Computed values

Formula; Symmetry; System; Functional; Remark; Mean atomic volume [Å3/atom]
As2S1.875O1.125; P2_1/c, no. 14; disordered solid solution; r²SCAN+rVV10; The cell didn't keep the structure that is given, since its atoms moved up to 1.7 Å from their sites and it was strained by 7%, so its values are those of a distorted form; 23
Ti4C3N; Pm-3m; -; r2SCAN; -; 10
Cu2Cd0.667Zn0.333GeSe4; I-42m, no. 121; disordered solid solution; r2SCAN; -; 23
Y2Mo0.5Mn1.5O7; Fd-3m; random alloy; r²SCAN+U; -; 12